{"compound": "trigonal CsNaNbCl6", "space_group": "P-31c", "method": "r2SCAN+rVV10", "effective mass of electrons [m0]": 6.20}